Crystal, Space group, Case, Theory, μ_V in the PAW sphere at defect charge state q = -1 [μB]
α-Al2O3, R-3c, "vanadium (V, which isn't a vacancy) on Al's site", r2SCAN, 2.62